DFT results

## InGaZnO4 (amorphous), H atom (of a hydroxyl; nearest O at 0.970 and 2.23 Å; its O has Zn at 2.00 Å (which has 4 O), In at 2.17 Å (5 O)) at interstitial H (charge +1; as a hydroxyl; nearest metals Zn at 2.4 Å, Ga at 2.5 Å, In at 2.8 Å, In at 2.9 Å and Zn at 2.9 Å)
HSE06 on r2SCAN geometries results
remark: such values missed their lab check, which had only other elements; a learned potential made the glass; includes a lasting rearrangement of the glass
quadrupolar coupling C_Q(²H): 0.286 MHz
asymmetry ηQ of the quadrupole coupling tensor: 0.02